When an In atom (bonded to 6 O; 3.50 Å from the defect) at an O vacancy (charge +2; the missing O was bonded to 3 In; nearest metals In at 2.4 Å, In at 2.5 Å, Zn at 2.8 Å, In at 3.2 Å and In at 3.4 Å) in amorphous In-Zn oxide (In:Zn = 2:1) is calculated with r2SCAN meta-GGA (remark: not checked against measurements; a learned potential made the glass; without the cell's charged background, about 0.2 eV higher per unit of positive charge; with the core hole its sign may differ), the In 1s binding energy shift without final-state effects, relative to the In average in the defect-free film is 0.31 eV and the ΔE_B(In 1s, initial state) with respect to the same site in the defect-free cell is 0.12 eV.
We ran binary-encounter-Bethe (BEB) theory on Hartree-Fock orbitals with an ωB97M-V threshold on gaseous PdCl2(tmeda) (name: dichloro(tetramethylethylenediamine)palladium) (remark: not checked against measurements; its ionization threshold is unsure) and found that its electron-impact TICS at 70 eV is 30.8 Å², its electron-impact TICS at 100 eV is 30.2 Å², its electron-impact TICS at 200 eV is 24.3 Å², its electron-impact TICS at 500 eV is 14.4 Å² and its electron-impact TICS at 1000 eV is 8.79 Å².
We ran HSE06 hybrid DFT on a pair made of yttrium-site calcium and oxygen-site fluorine in C-type yttria (most stable geometry for each charge state) (remark: the supercell may bias an open shell's anisotropy; not checked against measurements) and found that its lowest principal value of the defect elastic dipole, q = -1, Fermi energy at the valence-band maximum (expansion positive) is 3.5 eV, its intermediate principal value of the elastic dipole tensor (positive = expansive) for charge state -1, Fermi level at the VBM is 5.5 eV and its P_max(q = -1, E_F = E_VBM), largest eigenvalue of the elastic dipole tensor (positive = expansion) is 6.1 eV.
When an O atom (bonded to 3 In; 3.02 Å from the defect) at interstitial H (charge -1; as a hydroxyl; nearest metals In at 2.7 Å, In at 2.8 Å, In at 2.9 Å, In at 3.2 Å and In at 3.7 Å) in amorphous In2O3 is calculated with HSE06 on r2SCAN geometries (remark: such values missed their lab check; a learned potential made the glass; metals trap two of the electrons, and in HSE06 such forms are almost never as stable as charge +1), the ¹⁷O NMR quadrupolar coupling parameter C_Q is 6.58 MHz.
We ran rev-vdW-DF2 on the band of the Al-O stretch of OH bonded to Al (mixed with the motion of the slab's own bonds; the higher in wavenumber of 2 such; one mode per cell) at the reacting site before the step O-H* + HfCl4 → O-HfCl3* + HCl on amorphous Al2O3 surface model (OH coverage = 7.2 nm⁻²) (A_cell = 1.1 nm²) (remark: such values missed their lab check in r2SCAN+rVV10; one small patch, and a learned potential made the glass; other bonds also changed, which the equation doesn't show) and found that its harmonic vibrational frequency is 808 cm-1.
When the gas-phase oxidative addition CuCp + CH4 → CuH(CH3)Cp is calculated with PBE0-D3(BJ) on a saddle from the learned potential OrbMol-v2 (remark: not checked against measurements; DFT didn't confirm this saddle), the relative electronic energy of the TS, triplet path, referenced to infinitely separated reactants is 284.2 kJ mol⁻¹.
We ran DLPNO-CCSD(T)/CBS//B3LYP-D4 plus ωB97M-V/SMD solvation on Si-H oxidation of SiH2(OH)-H by CH3COOOH(aq) (multistep oxidation in 1 M etchant with 3 extra explicit solvent waters) (remark: this method missed its lab check; in ωB97M-V/SMD it lies below a neighboring minimum, so is no barrier from that side) and found that its ΔG‡ of TS2 (2 H transfers) measured from the separated reactants at 25 °C is 75.4 kJ mol⁻¹.
We ran transition-state theory on HSE06-D3(BJ)//r2SCAN+rVV10 on the reaction Sb(CH3)3(g) → Sb(CH3)2* + CH3* (dissociative adsorption; Sb(CH3)2 goes to the As atom and CH3 to the Al atom) at two bonded surface atoms (bare Al and bare As) on clean AlAs(110) (1.36 nm² cell) (remark: r2SCAN+rVV10 missed its lab check on barriers; a higher saddle may lie on the way) and found that its log_10 r for barrier crossing from the gas phase (r in s⁻¹ per unoccupied site, p = 1 Torr, T = 400 °C) is -0.4, its log_10 r for barrier crossing from the gas phase (r in s⁻¹ per unoccupied site, p = 1 Torr, T = 550 °C) is -0.1, its log_10 r for barrier crossing from the gas phase (r in s⁻¹ per unoccupied site, p = 1 Torr, T = 700 °C) is 0.2, its log10 of the rate constant (s⁻¹) for reaction from the adsorbed state at 400 °C is 0.8, its log10 of the rate constant (s⁻¹) for reaction from the adsorbed state at 550 °C is 3.1 and its log10 of the rate constant (s⁻¹) for reaction from the adsorbed state at 700 °C is 4.7.
When the band of the Ga-O stretch of OH bonded to Ga (one mode per cell) at the reacting site before the step O-H* + O-SiH3* → (O)2SiH2* + H2 (earlier: SiH3(NiPr2) binds at O-H and loses NiPr2 as HNiPr2) on amorphous InGaZnO4 surface model (OH coverage = 6.9 nm⁻²) (A_cell = 1.2 nm²) is calculated with r2SCAN+rVV10 (remark: not checked against measurements; one small patch, and a learned potential made the glass), the per-cell infrared absorption intensity for light polarized normal to the surface is 15 km/mol.
When the band of the symmetric Ru-C stretch of CH bonded to two C and Ru (mixed with the skeletal bend at Ru bonded to seven C and O; one mode per cell) at the reacting site before the step O-Ru(C5H5)(CO)2* + H2O → O-Ru(OH)(CO)2* + CpH (earlier: RuCpEt(CO)2 binds at O-H and loses Et as C2H6) on α-cristobalite SiO2(101) with a single-silanol density of 4.9 nm⁻² (A_cell = 1.6 nm²) is calculated with DFT (PBEsol) (remark: such values missed their lab check in r2SCAN+rVV10; less sure, as it couples to atoms that were held), the harmonic vibrational frequency is 313 cm-1.
When a Zn atom (bonded to 4 O; 3.24 Å from the defect) at an O vacancy (charge +2; the missing O was bonded to 2 In and 2 Zn; nearest metals Zn at 2.1 Å, In at 2.2 Å, In at 2.3 Å, Zn at 2.4 Å and Zn at 3.2 Å) in amorphous 5:1:6 indium-gallium-zinc oxide is calculated with r2SCAN meta-GGA (remark: not checked against measurements; a learned potential made the glass; without the cell's charged background, about 0.2 eV higher per unit of positive charge; with the core hole its sign may differ), the Zn 1s binding energy shift without final-state effects, relative to the Zn average in the defect-free film is 0.02 eV and the ΔE_B(Zn 1s, initial state) with respect to the same site in the defect-free cell is -0.23 eV.
We ran rev-vdW-DF2 on HCO* on I-precovered Mo(321), 5.4 I nm⁻² (lateral cell area: 1.11 nm²) and found that its sum of net atomic Bader charges over the adsorbate is -1.14 e, its adsorption-induced work function shift Δφ is 0.12 eV and its highest harmonic wavenumber of the adsorbate is 2948 cm-1.
When a Si vacancy with added 4 H near the interface of amorphous SiO2 on amorphous InGaZnO4 (a-SiO2 side of interface 1, d = 1.8 Å) is calculated with HSE06 hybrid DFT (remark: one site in one model; includes a wider rearrangement of the stack; not checked against measurements), the E_b relative to 4 free H atoms (positive if bound), at fixed charge q = +2 is 16.45 eV, the E_b relative to 4 free H atoms (positive if bound), at fixed charge q = +1 is 16.86 eV, the E_b relative to 4 free H atoms (positive if bound), at fixed charge q = 0 is 17.60 eV, the binding energy of 4 H relative to free atoms (positive = bound), with the Fermi level at the valence band maximum of amorphous InGaZnO4 is 16.45 eV and the total binding energy with respect to 4 isolated H atoms (positive = stable), Fermi level at the middle of the a-InGaZnO4 band gap is 17.27 eV.
We ran RPBE//rev-vdW-DF2 on the reaction Rh(acac)(cod)* → Rh(acac)* + cod* on Rh(100) (acac: acetylacetonate, cod: 1,5-cyclooctadiene) (remark: this method puts whole depositions too far uphill) and found that its energy change of the surface reaction, each species adsorbed on its own is 0.25 eV.
We ran DFT (PBEsol) on HfO2 with the monoclinic P21/c structure and dual cation substitution by Ga (9.38%) and V (9.38%) (σ = 0, single SQS configuration, Hf26Ga3V3O64) (remark: not checked against measurements) and found that its one third of the trace of the optical dielectric tensor is 5.29.
When oxygen-site nitrogen in rutile stannic oxide (P4_2/mnm, tetragonal) (net magnetization 1 μB (q = 0), 0 μB (q = -1)) is calculated with DD-r2SCAN + one-dimensional multiphonon theory with HSE06 coupling (remark: other routes probably dominate; depends on where the coupling is taken; such values missed their lab check badly, and real capture can be far faster), the electron capture cross section by direct multiphonon emission at 300 K for the defect in charge state 0 is 2.3e-19 cm².
We ran DD-PBE0 on r2SCAN geometries on Mo_i in amorphous Na2Si2O5 (q = +2, midgap Fermi level, mean over the most stable site in each supercell) (remark: not checked against measurements; a learned potential made the glass) and found that its E_sol vs. isolated Mo atom is -4.51 eV.
We ran HSE06 hybrid DFT on F on O's site next to F on O's site in ZrSiO4 (I41/amd) (charge +1, spin 1/2, about C2 symmetry, nucleus: O with 1 Si at 1.63 Å and 2 Zr at 2.16 to 2.24 Å, 2.24 Å from the atom with the most spin, mean of 2 alike) (remark: this charge is never the stable one) and found that its smallest-magnitude principal value of the ¹⁷O hyperfine tensor is 0.10 MHz, its principal component of A(¹⁷O) with the second-largest magnitude is 2.07 MHz, its ¹⁷O A-tensor eigenvalue of largest magnitude is 2.22 MHz and its core contribution to the ¹⁷O Fermi contact term is -0.07 MHz.
When an O atom (bonded to 3 In; 3.55 Å from the defect) at an O vacancy holding one H (charge +1; as H on metal; the missing O was bonded to 4 In; nearest metals In at 1.9 Å, In at 2.3 Å, In at 2.6 Å, In at 2.8 Å and In at 3.3 Å) in amorphous indium-gallium oxide (3:1 In:Ga) is calculated with HSE06 on r2SCAN geometries (remark: such values missed their lab check; a learned potential made the glass), the ¹⁷O NMR quadrupolar coupling parameter C_Q is 6.78 MHz.
When the band of the twist of GeH2 bonded to two Ge (one mode per cell) at the reacting site after the step Ge2H6(g) → Ge2H5* + H* (at the two atoms of one dimer (bare Ge and bare Ge)) on otherwise H-passivated Si(001)-(2×1) surface (A_cell = 2.4 nm²) is calculated with DFT (PBEsol) (remark: not checked against measurements; the product may have lower forms; rough, from few k-points), the I_IR per cell (in-plane, x + y) is 9.3 km/mol.
When InGaZnO4 (R3m) with I on 2.78% of the O sites (1.4×10²¹ cm⁻³) (crystal with Ga and Zn in separate layers, periodic array of neutral dopants, site beside 1 Ga and 3 Zn, at the undoped r2SCAN lattice, no spin-orbit coupling) is calculated with LAK on r2SCAN geometries (remark: not checked against measurements; the valence band edge is ill-defined), the centroid of the I p resonance in the valence band relative to E_VBM is -0.11 eV, the bottom of the I p level in the valence band (above the valence band edge) is -0.23 eV, the highest energy of the I p-derived level in the valence band, above the VBM is -0.01 eV, the fractional occupation of the I p level in the VB is 100 % and the share on I of the I p level in the valence band is 28 %.
When a Ga atom (with a share of the trapped electrons; neighbours O at 1.87, 1.90 and 1.97 Å; nearest metal Ga at 2.49 Å; 1.63 Å from the defect) at an O vacancy (charge 0; the missing O was bonded to 2 Ga; nearest metals Ga at 1.4 Å, Ga at 1.6 Å, Ga at 2.7 Å, Ga at 3.6 Å and Ga at 3.6 Å) in amorphous Ga2O3 is calculated with LAK ΔSCF on r2SCAN geometries (remark: not checked against measurements; a learned potential made the glass), the Ga 2p BE shift vs. mean Ga BE of the defect-free film is -0.33 eV.
We ran r2SCAN+rVV10 on tetragonal P42/nmc Hf0.5Zr0.5O2 co-doped with Sc on 6.25% of cation sites and Cl on 3.12% of anion sites (σ = 0, single SQS configuration, Hf15Zr15Sc2O62Cl2) (remark: the tetragonal cell is distorted, and is tetragonal only on average) and found that its V/N_cation is 34.25 Å^3.
When Rh on Ti's site in tetragonal SrTiO3 (I4/mcm) (net spin 1 μB at charge 0 and 0 μB at charge -1) is calculated with HSE06 hybrid DFT (remark: the carrier changes its orbital on the way; depends on the cell's size; may include a distortion of the host itself; such barriers missed their lab check, and real ones can be far lower), the classical thermal barrier for electron capture from the 1D configuration-coordinate model, starting charge state 0 is 0.47 eV, the E_b (Marcus), electron capture, q = 0 is 0.47 eV and the Marcus hole-capture barrier, q = -1 is 0.06 eV.
We ran r2SCAN molecular dynamics on a primary knock-on aluminum atom in aluminum antimonide (F-43m, cubic) (4-fold coordinated by Sb, 144 atoms in the cell, 0 K, knock-on direction ≈3° from [111] and 3° from an outward bond vector, Sb atom 2.7 Å ahead and 0.1 Å off that line, one run with recoil energy 13.1 eV) and found that its PE at 408.19 fs, referenced to the perfect lattice is 8.07 eV, its PE at 607.85 fs, referenced to the perfect lattice is 7.78 eV and its PE at 914.64 fs, referenced to the perfect lattice is 7.07 eV.
Experiment gives TiN (Fm-3m) a work function of 4.7 eV. When titanium mononitride(113) surface (Fm-3m, cubic) (unreconstructed step, vicinal (111) with Ti-terminated terraces, lowest-energy edge in PBEsol at midway chemical potentials, least-coordinated atom N (3 neighbours), 1.3 extra N atoms per period compared with bulk and terraces) is calculated with LDA on rescaled PBEsol geometries (remark: not checked against measurements), the work function φ is 4.80 eV.
We ran LAK on r2SCAN geometries on a Ga atom (bonded to 5 O; 3.89 Å from the defect) at an O vacancy with one H 5.5 Å away (charge +1; as H on metal; the missing O was bonded to 1 In and 2 Ga; the metals nearest to the vacant site are Ga at 1.8 Å, Ga at 2.1 Å, In at 2.3 Å, Ga at 2.8 Å and Ga at 3.3 Å) in amorphous 2:3:1 indium-gallium-zinc oxide (remark: such values missed their lab check; a learned potential made the glass) and found that its NQCC C_Q for Ga-71 is 20.5 MHz.
We ran DD-r2SCAN on nitrogen-site phosphorus in aluminum nitride (net magnetization 1 μB (q = +3), 0 μB (q = +2)) (remark: the same atoms are lower as another defect) and found that its generalised configuration coordinate offset ΔQ between the +3 and +2 charge states is 1.40 amu^½ Å and its largest shift in atomic position between the relaxed +3 and +2 charge states is 0.15 Å.
We ran harmonic transition-state theory on rev-vdW-DF2 on SiH3N(CH3)2* dissociation to N(CH3)2* and SiH3* on Si-precovered, Si-terminated NbSi2(10-12) (13.7 added atoms/nm²) (lateral cell area: 1.53 nm²) (remark: this method missed its lab check on clean surfaces' barriers; the layer has a lower arrangement that the search missed; the surface itself rearranges) and found that its log10 of the reactive sticking coefficient at 300 °C is -2.6.
When one Ca atom on free-standing monolayer GaS with one S vacancy in the upper face is calculated with HSE06+rVV10 on r2SCAN+rVV10 geometries (remark: not checked against measurements), the penetration barrier from above, relative to the landing site is 1.97 eV and the bottom-to-top penetration barrier (E_b) from the as-landed adsorbed state is 1.80 eV.
We ran DFT (PBEsol) on IrAl (CsCl prototype), Σ5 (310)[001] symmetric tilt GB, Zr on Ir site (one solute per 0.85 nm² of boundary area) (remark: not checked against measurements) and found that its Rice-Wang ΔW_sep per solute, most favorable free-surface site on either side of the fracture (< 0 embrittling) is -0.91 eV.
We ran RPBE//rev-vdW-DF2 on the reaction Ru(Cp)* → Ru* + (Cp)* on Al/Ru-terminated RuAl(110) (remark: a much lower path may exist; DFT didn't follow the whole path) and found that its forward barrier E_a,fwd, referenced to the adsorbed reactant is 2.00 eV.